Simulation summary

Compound & Space group & Case & Functional & Remark & Result \\
\hline
gas-phase dissociation GeH3(NHtBu) → GeH3 + NHtBu & - & - & CCSD(T)//ωB97X-D3(BJ) & not checked against measurements & bond cleavage energy at 0 K 3.36 eV \\
TiN(111) covered by 2/3 ML O + 1/3 ML OH, both on the N sites that continue the bulk lattice & - & Ti atom (in Cl3Ti; bonded to 3 Cl, and to 3 O of the surface) of the adsorbed product of the step O-H* + TiCl4 → O-TiCl3* + HCl, coverage 1.08 per nm² & RPBE ΔSCF on r2SCAN+rVV10 geometries & not checked against measurements; an idealized termination; the product may have lower forms; less sure for a transition metal in a compound & Ti 2p3/2 BE shift from Ti with 4 bonded Cl neighbors in TiCl4 vapor (WF of the adsorbate-free surface added) -5.23 eV \\
amorphous In-Ga-O with In:Ga = 1:5 & - & Ga atom (bonded to 4 O; to 5 O without the defect; 3.02 Å from the defect) at an O vacancy (charge +2; the missing O was bonded to 1 In and 2 Ga; nearest metals Ga at 1.7 Å, Ga at 2.3 Å, In at 2.5 Å, Ga at 3.0 Å and Ga at 3.2 Å) & HSE06 on r2SCAN geometries & such values missed their lab check; a learned potential made the glass; the sign means little, as η is near 1 & C_Q (e²qQ/h) of ⁷¹Ga 14.8 MHz \\
fluorinated monoclinic HfO2(-111) at a coverage of 18.3 F nm⁻² & - & one impact of a neutral 35 eV Ar atom, incident along the normal, aimed at a point 0.1 Å from the highest atom, which is F, on a line that passes 0.08 Å from F 1.8 Å above the top and 0.69 Å from Hf at the top, slab at 0 K & r2SCAN molecular dynamics & one trajectory, not a mean & maximum depth d_max of Ar below the topmost host atom (negative above it) -2.52 angstrom; smallest projectile–F internuclear distance during the collision 1.42 angstrom; smallest projectile–Hf internuclear distance during the collision 2.75 angstrom \\
MoSi2 & I4/mmm & scandium on the molybdenum site (Sc_Mo) & r2SCAN & not checked against measurements; may not be converged with the cell's size & dissolution energy of Sc with elemental bulk Sc and Mo as reference states 1.92 eV \\
GaN & - & complex formed by scandium on the gallium site and fluorine at an interstitial site (Sc_Ga–F_i), charge 0, spin 1/2, about Cs symmetry, nucleus: N with 4 Ga at 1.93 to 1.96 Å, 2.77 Å from the atom with the most spin & HSE06 & this charge is never the stable one & p-projected spin magnetization within the atom's PAW sphere 0.053 electrons \\
stepped Si(001)-(2×1) with rebonded SB steps, H-terminated except at the reaction site & - & reaction Ge2H6(g) → Ge2H5* + H* (dissociative adsorption) at the two atoms of the upper terrace's last dimer (bare Si and bare Si), 4.73 nm² cell & HSE06-D3(BJ)//r2SCAN+rVV10 with a ωB97M-V cluster correction & r2SCAN+rVV10 missed its lab check on barriers & forward reaction barrier from the adsorbed state 0.25 eV; ΔETS with reactants at infinite separation as reference -0.24 eV; reverse reaction barrier 2.50 eV; effective energy barrier (largest climb from any state to any later state on the path) 0.25 eV \\
amorphous indium tantalum oxide (In:Ta = 5:1 in atomic ratio) with interstitial hydrogen & - & - & HISS & a learned potential made the glass; not checked against measurements; in r2SCAN it would probably ionise first at most sites & σ(Ea,min) over sites for a single metal-to-metal H hop, q = -1 0.27 eV \\